Simulation summary

| compound | space group | system | functional | remark | result |
|---|---|---|---|---|---|
| ScGaO₃ | #185 | - | r2SCAN | - | LTC in the direction of easiest heat flow at 300 K from the phonon Boltzmann equation at the r2SCAN level 13.39 W/m·K |
| Ca₂Cd₅ | #72 | (112) slab | r2SCAN | - | work function φ 3.49 eV |
| Sn₄SbSe₇ | #8 | - | r2SCAN+rVV10 | - | rigidity modulus 17 GPa; Young's modulus of elasticity 44 GPa |
| Sb₂AsS₂ | #12 | - | the Bethe-Salpeter equation for an X-ray absorption spectrum (on r2SCAN's bands) | at one of S's 2 sites | BSE absorption cross-section at the first S K-edge peak 0.34 Mb |
| Mn₂Pt₅Zn | #123 | - | r2SCAN | - | avg. imaginary dielectric constant from band-to-band transitions (800–2500 nm) 27.0; mean absorption cross section per unit volume of a small sphere in water at wavelengths from 700 to 1350 nm 4.6 μm² per μm³; mean absorption cross section per unit volume of a small sphere in water at wavelengths from 400 to 700 nm 11.1 μm² per μm³ |
| EuIrSi₃ | #107 | - | r2SCAN | - | average volume per atom 17.6 A^3/atom |
| Zr₂Si | #140 | - | r2SCAN | - | net magnetic moment μ 0.00 μB per atom |
| Cu₆CrO₈Cl | #225 | - | Boltzmann equation in r2SCAN+U | without scattering by electrons or spins; metallic, and in good metals electrons carry most of the heat; the lattice part leaves out scattering by electrons, so may be too high | lattice thermal conductivity anisotropy κ_max/κ_min at 300 K (r2SCAN+U, BTE) 1.00; lattice thermal conductivity along the least conductive direction at 300 K (BTE, r2SCAN+U) 9.03 W/m·K; directionally averaged κL at 300 K (BTE, r2SCAN+U) 9.03 W/m·K |
| Na₂Sn(BO₃)₂ | #148 | - | r2SCAN | - | B0 94 GPa |
| Ce2Pt8P | Amm2 | - | r2SCAN | - | formation energy from the elements -0.99 eV/atom |
| BiIn₂S₄ | #74 | (101) slab | r2SCAN+rVV10 | - | surface formation energy 0.27 J/m^2 |
| Ba₂CaUO₆ | #14 | - | r2SCAN | - | lattice thermal conductivity along the most conductive direction at 300 K (r2SCAN) 1.60 W/m·K |